[HSE] diamond cubic Si (Fd-3m), Cd on Si's site, charge +1, spin 3/2, about Td symmetry, nucleus: Si with 4 Si at 2.35 Å, 7.72 Å from the atom with the most spin, mean of 12 alike (remark: the isotropic part lacks core polarization): isotropic ²⁹Si hyperfine parameter A_iso = -1.60 MHz, axial component b of the ²⁹Si hyperfine tensor (A∥ = a + 2b) = -0.79 MHz